Computed values

1. SnIn3Ag3Sb [Pmm2], +2.4% uniaxial strain along [010]: vdW-DF-cx theoretical band gap 0.0 eV
2. demicheleite-(Br) (BiSBr) [Pnma]: revPBE+D3(BJ) hole mass (harmonic mean over directions) 0.905 m_e
3. FeLi2O3 [C2/m]: HSE06 largest spin moment on one atom 1.984 μB
4. SnZrSe4 [Cmmm]: r2SCAN density 5.373 g/cm³, mean distance to the nearest neighbour 2.654 Å, lattice constant a 9.005 Å, lattice constant b 9.154 Å, lattice constant c 3.943 Å, mean distance from the Zr site to its 6 nearest neighbours 2.676 Å